DFT results

## Ni(Me-amd)2 adsorbed on Si-terminated NiSi2(111), Me-amd: N,N'-dimethylacetamidinate
rev-vdW-DF2 results
remark: this method missed its lab check
adsorption energy E_ads (negative = bound): -3.96 eV
formation energy (reference phases: Ni(s), CH4(g), NH3(g), H2(g)): 6.48 eV

## lanthanum-doped GaN, hexagonal BN-like polymorph with planarity enforced, 25% cation-site doping, fully relaxed Ga36La12N48 supercell, one special quasi-random structure
GGA-PBEsol results
remark: not checked against measurements
a-axis lattice constant: 3.529 Å
c lattice parameter: 5.034 Å

## amorphous oxide of In and Zn in the atomic ratio 1:1, O atom (bonded to 2 In and 1 Zn; to 3 In and 1 Zn without the defect; 2.55 Å from the defect) at an O vacancy (charge +2; the missing O was bonded to 3 In and 2 Zn; nearest metals In at 2.0 Å, In at 2.4 Å, Zn at 2.5 Å, Zn at 2.7 Å and In at 2.7 Å)
HSE06 on r2SCAN geometries results
remark: such values missed their lab check; a learned potential made the glass
¹⁷O quadrupolar coupling constant C_Q: 5.31 MHz

## one Zn atom on unsupported monolayer h-BN with a di-vacancy defect
r2SCAN+rVV10 results
remark: not checked against measurements; the atom falls into the opening, which then holds it; leaving the opening costs more
ΔE‡ for passage through the sheet, relative to the landing site: 0.00 eV

## the gas-phase dissociation SnCl2(NMe2)⁻ → SnCl2⁻ + NMe2
ωB97M-V//ωB97X-D3(BJ) results
remark: not checked against measurements
dissociation energy at 0 K: 2.56 eV

## Cd adatom on freestanding h-BN monolayer with a one-ring, six-atom pore, 6 rim atoms each bonded to one H, adsorption configuration, supercell of 72 atoms excluding the adatom
r2SCAN+rVV10 results
HOMO energy relative to the vacuum level on the atom's side: -5.74 eV
energy of the lowest unoccupied state referenced to the atom-side vacuum level: -1.41 eV

## amorphous indium gallium zinc oxide with an atomic ratio of In:Ga:Zn = 1:3:6, Zn atom (neighbours O at 1.87, 1.91, 1.93 and 2.24 Å; nearest metal Zn at 2.94 Å; 4.67 Å from the defect) at an O vacancy (charge +1; the missing O was bonded to 2 Ga and 2 Zn; nearest metals Ga at 1.8 Å, Zn at 2.2 Å, Zn at 2.4 Å, Ga at 3.0 Å and Zn at 3.1 Å)
HSE06 on r2SCAN geometries results
remark: a learned potential made the glass; it may ionize in a larger cell; this form is never the stable one in HSE06
integrated s spin density within the atom's PAW sphere: 0.007 electrons
p spin population ρp inside the atom's PAW sphere: 0.005 electrons
d contribution to the atomic spin moment inside the PAW sphere: 0.000 electrons

## gas-phase reaction CH3CH(OH)CH2NCH2 → CH3CHCHNCH2 + H2O
PBE0-D3(BJ) results
remark: not checked against measurements
molar reaction enthalpy at 298 K: 44.0 kJ mol⁻¹
ΔS_rxn (298 K, 1 bar): 155 J/(mol K)

## Nb2N (diniobium nitride) (space group P-31m), silver at the niobium position (Ag_Nb), chemical potentials bounded by the elemental phases or spontaneous vacancy formation, competing compounds not considered
PBEsol on r2SCAN geometries results
remark: not checked against measurements
dissolution energy of Ag from bulk Ag (Nb-rich): 3.32 eV
dissolution energy of Ag from bulk Ag (N-rich): 1.71 eV

## pristine Ru(0001) compared to β-Si3N4(0001) bearing OH (6.0 nm⁻²) and NH (6.0 nm⁻²), initial uptake of bis(ethylcyclopentadienyl)ruthenium after the inhibitor acetic acid (100 Pa; a layer with a one-molecule gap in each cell wherever it stays), under 10 Pa of precursor
transition-state theory on rev-vdW-DF2//r2SCAN+rVV10 (no better than guessing on published processes) results
remark: this method missed its lab check on sticking probabilities; first steps on ideal surfaces, not a film's selectivity; the slab has a lower form; this approach missed its lab check on selectivity; uptake on Ru(0001) is rough
log₁₀(r(Ru(0001))/r(hydroxylated Si3N4)), T = 150 °C: 10.2
log₁₀(r(Ru(0001))/r(hydroxylated Si3N4)), T = 250 °C: 6.9
log₁₀(r(Ru(0001))/r(hydroxylated Si3N4)), T = 350 °C: 4.8

## adsorbed SiHOC(CF3)(CHC(CF3)(O)) on Rh(211)
optB88-vdW//rev-vdW-DF2 results
remark: the same calculation in rev-vdW-DF2 missed its lab check; some starts fell apart, so it may be short-lived
formation energy with gas-phase H2O, CH4, SiH4, HF and H2 molecules as reference: 5.54 eV

## gaseous MoO(NHSi(NH2)3)(OH)Br2
ωB97X-V results
magnitude of the dipole moment: 7.82 D